cubic ZnO (110) surface (F-43m, #216), 9.7 Å film
functional: PBE0@PBE
electron affinity: 4.30 eV
measured: ZnO (hexagonal, P63mc): electron affinity 4.57 eV